Al$_{4}$CuRu$_{3}$ (Pmmm), neutral vacant copper site (Va$_{\mathrm{Cu}}$), 32-atom supercell, elemental reference states by SevenNet-0 (machine-learned potential) => defect formation energy 0.68 eV
YPdAl (Pnma) by r²SCAN => volume 19.8 Å³ per atom
AgPt$_{2}$Mg$_{4}$ (R-3m), neutral vacant silver site (Va$_{\mathrm{Ag}}$), simulation box of 28 atoms by TM => density of states within about 0.4 eV of the Fermi level 0.338 states/eV per atom
ScNi2Al2 (P4/nmm), (100) surface, 7.6 Å film by HSE06 => work function 4.14 eV